DFT results

Al5P2As3 [I-4m2]
functional: r2SCAN+D3(BJ)
remark: doubtful
CBM effective mass: 0.33 mₑ

CsMgAgTe2 [Cmme]
functional: r2SCAN
CBM effective mass: 0.37 mₑ

PdGeF6 [R-3m]
functional: PBEsol
remark: doubtful
CBM effective mass: 1.28 mₑ

Rb2HgSiSe4 [I-42m]
functional: r2SCAN
remark: doubtful
CBM effective mass: 0.36 mₑ

Al6GaSb3As4 [R3m]
functional: HSE06
CBM effective mass: 0.11 mₑ

Rb2PbI4 [C2/m]
functional: r2SCAN
CBM effective mass: 0.54 mₑ

Sr4S3Se [Pm-3m]
functional: SCAN+rVV10
CBM effective mass: 0.40 mₑ

LiLa2AuO2Se2 [P-4m2]
functional: AM05
CBM effective mass: 0.24 mₑ